DFT results

AsOSbSr4 (I4mm, no. 107), H_i by r2SCAN+rVV10 with HSE06 band edges -> (-/+) level relative to the valence band maximum 0.80 eV, (-/+) level's depth below the conduction band minimum 0.94 eV
Sb (Pm-3m, no. 221), (110) surface, Sb termination above Sb by r2SCAN+rVV10 -> surface energy per unit area 0.47 J/m^2
Ba6PdRh (C2/m, no. 12) by r2SCAN+rVV10 -> exfoliation energy (E_exf) 37.9 meV/Å^2, layer exfoliation energy (ΔE_exf) 269 meV atom⁻¹, N(E_F) of the monolayer 0.69 per eV per atom, work function of the layer 2.38 eV, monolayer thickness between outermost atomic centers 4.18 Å
β-Ga2O3 (C2/m), Ge on Ga's site next to Zn on Ga's site by hybrid DFT (HSE06) -> net magnetic moment of the defect with charge +2 2 μ_B, net magnetic moment of the defect with charge +1 1 μ_B, net magnetic moment of the defect with charge 0 0 μ_B
2H-MoS2 (P6_3/mmc, no. 194), N_S–Cl_S by DFT (r2SCAN) -> acceptor ionization energy (-/0) 1.07 eV
LiH2C5O4 (P-1), neutral C vacancy, site 2i at 0.25 0.43 0.88, C-rich by DFT (r2SCAN) -> formation energy before relaxation 8.05 eV, total moment difference (final − initial) 0.0 μ_B
EuSn (Cmcm, no. 63), (010) surface, Eu termination above Sn by DFT (r2SCAN) -> WF 2.39 eV
F6InSbV (P3, no. 143) by r2SCAN+U+rVV10 -> exfoliation energy (E_exf) 14.7 meV/Å^2, layer exfoliation energy (ΔE_exf) 48 meV atom⁻¹, exfoliation energy E_exf with the layer frozen at its bulk geometry 25.5 meV/Å^2, vacuum potential jump across the isolated layer 1.19 eV, single-layer total magnetization 3 μB per formula unit